First-principles data

When the SrBa2Sb2 (010) surface (#14) (Ba-terminated, with Ba and Sr beneath, from the bulk band edges) is calculated with r²SCAN+rVV10, the ionization potential is 2.8 eV.

We ran DFT-HSE06 on the Nb6SrK2Cl18 (10-11) surface (#148) (Cl-terminated, with 2 Cl beneath, from the bulk band edges) and found that its electron affinity is 3.8 eV.

We ran r²SCAN with HSE06 band edges on a lithium substitutional on zinc (Li(Zn)) in BeZn4S5 (#119) (Wyckoff position 4e (0, 0, 0.2), at the chemical potential limit most favorable to the defect) (remark: further charges may be stable) and found that its formation energy with Fermi level in mid gap is -0.34 eV.

When the TaIr3Ba4O12 (10-14) surface (#166) (terminated by half a layer of Ba2O2, with Ir beneath, from the bulk band edges) is calculated with DFT-HSE06, the ionization potential is 3.9 eV.

We ran r²SCAN+rVV10 with HSE06 band edges on the copper vacancy (V(Cu)) in CdCu2GeTe3S (#8) (in the growth environment that most promotes this defect) and found that its formation energy with Fermi level at valence band top (charge 0) is 0.35 eV and its formation energy with Fermi level at valence band top (charge -1) is 0.38 eV.

We ran DFT-r2SCAN on the Sc5Ge3S (11-22) surface (#193) (Ge-terminated, with 2 Sc beneath) and found that its surface energy is 1.2 J/m².

When Ta(i) migration in GaP (neutral charge state, unpaired electrons: 1) is calculated with DFT-HSE06 (remark: The search reached its limit of time before it had tried every likely hop, so a lower path is likelier than usual; If the spin changes on the way, to 3 unpaired electrons, the barrier in r2SCAN could be as low as 1.66 eV; If the spin changes on the way, to 3 unpaired electrons, the barrier in HSE06 could be as low as 1.70 eV), the migration barrier (in all three dimensions) is 1.95 eV.

When a fluorine substitutional on selenium (F(Se)) in ThCuTlSe3 (#63) (8f (0, 0.37, 0.57)) is calculated with r²SCAN+rVV10 with HSE06 band edges, the emission width at 300 K (hole capture at charge -1) is 0.41 eV.